Within r2SCAN, W3Sn (Pm-3n) is found to have a spin polarisation of the current, negative for the minority spin of 0.00 %, a lowest plasma frequency of any direction of 5.45 eV, a highest plasma frequency of any direction of 5.45 eV, a resistivity times mean free path of 10.3 10⁻¹⁶ Ω m², a resistivity times mean free path, along the best axis of 10.3 10⁻¹⁶ Ω m² and a resistivity times mean free path, along the worst axis of 10.3 10⁻¹⁶ Ω m².
Zr3GaC (Pm-3m) was studied in r2SCAN, where its spin polarisation of the current, negative for the minority spin equals 0.00 %, its lowest plasma frequency of any direction equals 3.42 eV, its highest plasma frequency of any direction equals 3.42 eV, its resistivity times mean free path equals 18.5 10⁻¹⁶ Ω m², its resistivity times mean free path, along the best axis equals 18.5 10⁻¹⁶ Ω m² and its resistivity times mean free path, along the worst axis equals 18.5 10⁻¹⁶ Ω m².
Within r2SCAN+rVV10, SrNi3S3 (P63/m) is found to have a spin polarisation of the current, negative for the minority spin of 0.00 %, a root-mean-square Fermi velocity of 3.70 10⁵ m/s, a lowest plasma frequency of any direction of 0.66 eV, a resistivity times mean free path of 26.7 10⁻¹⁶ Ω m², a resistivity times mean free path, along the best axis of 9.3 10⁻¹⁶ Ω m² and a resistivity times mean free path, along the worst axis of 413.1 10⁻¹⁶ Ω m².
Pt2Te (Fm-3m) was studied in r2SCAN+rVV10, where its spin polarisation of the current, negative for the minority spin equals 0.00 %, its root-mean-square Fermi velocity equals 6.03 10⁵ m/s, its lowest plasma frequency of any direction equals 5.51 eV, its resistivity times mean free path equals 9.9 10⁻¹⁶ Ω m², its resistivity times mean free path, along the best axis equals 9.9 10⁻¹⁶ Ω m² and its resistivity times mean free path, along the worst axis equals 9.9 10⁻¹⁶ Ω m².